| Compound | Symmetry | Case | Functional | Remark | Result |
|---|---|---|---|---|---|
| PdIrGe | P4/nmm | - | MS-PBEl | - | density of states within about 0.2 eV of the Fermi level 0.657 states/eV per atom |
| CdSnAsSb | R3m | +1.5% strain applied along the [0001] axis | DFT-PBEsol | - | density of states within about 0.2 eV of the Fermi level 0.089 states/eV per atom; energy relative to the unstrained cell 1.388 meV/atom; uniaxial stress, positive in tension 0.945 GPa |
| Sn3TeSe5 | P3m1 | - | rVV10 | - | density of states within about 0.2 eV of the Fermi level 0.235 states/eV per atom; shear modulus (Hill average) 13.42 GPa; Young's modulus (Hill average) 35.55 GPa; elastic constant C11 77.13 GPa; elastic constant C12 29.66 GPa; elastic constant C13 22.69 GPa |
| TiRh₂ | P6₃/mmc | - | DFT-PBEsol | - | density of states within about 0.2 eV of the Fermi level 0.581 states/eV per atom; Drude plasma energy (mean over directions) 3.990 eV; Drude plasma energy (in the basal plane) 3.279 eV; Drude plasma energy (along c) 5.125 eV; resistivity times mean free path, ρλ (mean over directions) 13.50 10⁻¹⁶ Ω m²; resistivity times mean free path, ρλ (in the basal plane) 21.34 10⁻¹⁶ Ω m² |
| HfTaNb | Imma | - | r²SCAN+SOC | - | density of states within about 0.2 eV of the Fermi level 1.749 states/eV per atom |
| Mg₂ZrIn | P4/mmm | - | revTPSS | - | density of states within about 0.2 eV of the Fermi level 0.580 states/eV per atom |
| HfW₃ | P4/mmm | - | r²SCAN+SOC | - | density of states within about 0.2 eV of the Fermi level 0.825 states/eV per atom; mean Fermi velocity 5.360 10⁵ m/s |
| WMoSiGe3 | Amm2 | - | DFT-r2SCAN | - | density of states within about 0.2 eV of the Fermi level 0.130 states/eV per atom; Drude plasma energy (mean over directions) 2.329 eV; resistivity times mean free path, ρλ (mean over directions) 54.49 10⁻¹⁶ Ω m² |
| AuCu | Pmmn | - | DFT (LDA) | - | density of states within about 0.2 eV of the Fermi level 0.264 states/eV per atom; mean Fermi velocity 10.28 10⁵ m/s |
| ordered In₂S₀.₅Se₁.₅Te | R3m | in the Sb₄SSe₃Te₂ lattice | DFT (LDA) | - | density of states within about 0.2 eV of the Fermi level 0.234 states/eV per atom |
| TiHf₂Nb₃C₃ | R3 | in the TiTa₂Nb₃C₃ lattice | DFT-PBEsol | - | density of states within about 0.2 eV of the Fermi level 0.861 states/eV per atom |
| TaPt2 | Cmcm | +1.5% shear strain between [001] and [100] | r²SCAN+rVV10 | - | density of states within about 0.2 eV of the Fermi level 0.356 states/eV per atom |
| AgAuO₂ | Pmmm | - | rMS-RPBEl | - | density of states within about 0.2 eV of the Fermi level 0.177 states/eV per atom; mean Fermi velocity 2.916 10⁵ m/s |
| NbTi2Mo | Fm-3m | - | DFT-r2SCAN | - | density of states within about 0.2 eV of the Fermi level 1.803 states/eV per atom; mean Fermi velocity 4.011 10⁵ m/s; Drude plasma energy (mean over directions) 7.756 eV; resistivity times mean free path, ρλ (mean over directions) 3.850 10⁻¹⁶ Ω m² |
| YZn₃ | Pm-3m | - | WC | - | density of states within about 0.2 eV of the Fermi level 0.797 states/eV per atom; mean Fermi velocity 4.905 10⁵ m/s |
| KNaCdSn | F-43m | - | DFT (LDA) | - | density of states within about 0.2 eV of the Fermi level 0.158 states/eV per atom; mean Fermi velocity 5.440 10⁵ m/s |
| BaAu2Ga | R-3m | - | DFT-PBEsol | - | density of states within about 0.2 eV of the Fermi level 0.465 states/eV per atom; mean Fermi velocity 6.923 10⁵ m/s; shear modulus (Hill average) 20.12 GPa; Young's modulus (Hill average) 54.22 GPa; elastic constant C11 101.3 GPa; elastic constant C12 53.36 GPa |
| BaCrF6 | R-3m | -0.5% biaxial strain in the (0001) plane | DFT (LDA) | - | density of states within about 0.2 eV of the Fermi level 0.918 states/eV per atom; spin polarisation near the Fermi level 100 %; largest spin moment on one atom 1.857 μB |
| Zn2AuCu | P4/mmm | - | OFR2 | - | density of states within about 0.2 eV of the Fermi level 0.246 states/eV per atom; mean Fermi velocity 12.17 10⁵ m/s |
| WP₂ | C2/m | +3% strain applied along the [100] axis | SG4 | - | density of states within about 0.2 eV of the Fermi level 0.308 states/eV per atom; energy relative to the unstrained cell 15.68 meV/atom; uniaxial stress, positive in tension 11.33 GPa |
| Cu₃Ge | P6₃/mmc | - | DFT-r2SCAN | - | density of states within about 0.2 eV of the Fermi level 0.251 states/eV per atom; energy relative to the Pm-3m structure -18.58 meV/atom |
| CaCo₃B₂ | P6/mmm | - | DFT-PBEsol | - | density of states within about 0.2 eV of the Fermi level 0.370 states/eV per atom; shear modulus (Hill average) 121.4 GPa; Young's modulus (Hill average) 303.5 GPa; elastic constant C11 348.5 GPa; elastic constant C12 122.2 GPa; elastic constant C13 130.1 GPa |
| Lu2Ga | I4/mmm | on the lattice of Y2Ga | SCAN | - | density of states within about 0.2 eV of the Fermi level 0.749 states/eV per atom; mean Fermi velocity 3.726 10⁵ m/s |
| V3Co | Pm-3n | - | DFT (LDA) | doubtful: the average over energy may be far from the value at the Fermi level itself, and can even change the other way | density of states within about 0.2 eV of the Fermi level 0.811 states/eV per atom |
| ordered Sn₀.₂₅Ge₀.₇₅ | R3m | (0001) plane strained biaxially by +0.5% | DFT-HSE06 | - | density of states within about 0.2 eV of the Fermi level 0.023 states/eV per atom |
| CaYCuAg | F-43m | in the CaYAuAg lattice | DFT-PBEsol | - | density of states within about 0.2 eV of the Fermi level 0.736 states/eV per atom; mean Fermi velocity 5.222 10⁵ m/s; Drude plasma energy (mean over directions) 5.295 eV; resistivity times mean free path, ρλ (mean over directions) 10.02 10⁻¹⁶ Ω m² |
| LaAg | Pm-3m | in the LaIn lattice | DFT-HSE06 | - | density of states within about 0.2 eV of the Fermi level 0.679 states/eV per atom; mean Fermi velocity 6.043 10⁵ m/s |
| ordered Sn₀.₁₂₅Ge₀.₈₇₅ | R3 | - | GFN1-xTB (tight binding) | - | density of states within about 0.2 eV of the Fermi level 0.361 states/eV per atom |
| RhAl7 | P4/mmm | - | TPSS | - | density of states within about 0.2 eV of the Fermi level 0.339 states/eV per atom |
| La2TiNbGe2 | P-4m2 | +1% biaxial strain in the (001) plane | r²SCAN+D3(BJ)+SOC | - | density of states within about 0.2 eV of the Fermi level 0.932 states/eV per atom; energy relative to the unstrained cell 2.180 meV/atom; mean in-plane stress, positive in tension 1.211 GPa |
| ordered GeS₀.₅SeTe₀.₅ | P3m1 | in the Zr₂SSe₂Te lattice | DFT-HSE06 | - | density of states within about 0.2 eV of the Fermi level 0.249 states/eV per atom |
| W₂MoAl | Ama2 | - | DFT-PBEsol | - | density of states within about 0.2 eV of the Fermi level 0.432 states/eV per atom; shear modulus (Hill average) 143.1 GPa; Young's modulus (Hill average) 362.2 GPa; Poisson's ratio (Hill average) 0.266; longitudinal speed of sound in a polycrystal 5.765 km/s; transverse speed of sound in a polycrystal 3.257 km/s |